Calculated properties

Tm13Te20 (P2/m, monoclinic); r²SCAN+rVV10; mass density: 7.17 g/cm^3; energy above the convex hull of competing phases: 23 meV/atom; DOS(E_F): 0.19 per eV per atom
BiCdO2Br (Amm2, orthorhombic); r²SCAN+D4; mass density: 7.21 g/cm^3; energy above the convex hull of competing phases: 14 meV/atom
K2SnCl3F (Cc); r2SCAN; mass density: 2.78 g/cm^3; energy above the convex hull of competing phases: 30 meV/atom; cohesive energy: 3.42 eV atom⁻¹
Sr4Zn2Sb2S3 (P-3m1, trigonal); r²SCAN+rVV10; mass density: 4.58 g/cm^3; cohesive energy: 3.97 eV atom⁻¹
Al2Ge5O13 (P-1); r²SCAN+rVV10; mass density: 5.78 g/cm^3; energy above the convex hull of competing phases: 58 meV/atom; cohesive energy: 5.45 eV atom⁻¹
TlRh2O4 (Pmmn); r2SCAN; mass density: 7.57 g/cm^3; energy above the convex hull of competing phases: -1 meV/atom; cohesive energy: 4.37 eV atom⁻¹; DOS(E_F): 0.43 per eV per atom
YNi3Al4O12 (Im-3, cubic); r2SCAN; mass density: 5.25 g/cm^3; energy above the convex hull of competing phases: 53 meV/atom; cohesive energy: 5.83 eV atom⁻¹
Sm2BeGa2O7 (P-42_1m, tetragonal); r2SCAN; mass density: 6.25 g/cm^3